Formula  System  Theory  Remark  Carbon-oxygen distance in the activated complex (bond being broken) [angstrom]  TS imaginary mode frequency with a frozen slab (absolute value) [cm^-1]  q_ads(TS), net Bader charge [e]  Change in forward activation energy on including zero-point energy [eV]
reaction HCOOH* → HCO* + OH* on Ru(0001) precovered with 1.3 PhEt per nm²  1.59 nm² cell, PhEt: ethylbenzene  rev-vdW-DF2  -  1.93  285  -0.81  -0.05
formation of C* and O* from surface-bound CO on the (111) facet of Ir with preadsorbed C at an areal density of 3.9 nm⁻²  cell cross-section 1.03 nm^2  rev-vdW-DF2  the barrier may be too high, as the path starts above the reactants' lowest state; the search may have missed a lower arrangement of the layer  1.88  421  -0.88  -0.09